Calculated properties

an N dangling bond (backed by two Si) near the interface of Si3N4 on the polar faces of GaN, 2.7 Å into the amorphous Si3N4 from interface 1, the Ga face, (0001), of GaN against Si3N4, total charge 0, reaction: N-H + H′2 → N-H′ + HH′ by HISS (remark: one path at one site in one model; the bonds that change differ from those named; an end point may not be fully relaxed; not checked against measurements) → final-state energy EFS measured from the neutral passivated site and gas-phase H2 at infinite separation 0.91 eV